With r2SCAN, we obtain for Pb substituting for Si in Cu2ZnSiSe4 (Pmn21) (1 in 4) a substitution energy of 0.99 eV.

Calculations on phosphorus at the bismuth position (5-fold site) in BiAt (C2/m, no. 12) (1 out of 12) with PET-MAD-S 1.6+D3(BJ) (machine-learned potential) yield a substitution energy of 1.44 eV.

With PET-OMat-S (machine-learned potential), we obtain for indium at the cadmium position (site 2 of 2) in cadmium zinc oxide (CdZnO2) (P2, no. 3) (1 out of 6) a substitution energy of -0.52 eV.

With PBEsol, we obtain for iron at the niobium position in niobium sulfide (Nb3S4) (P6_3/m, no. 176) (1 out of 12) a substitution energy of 2.02 eV.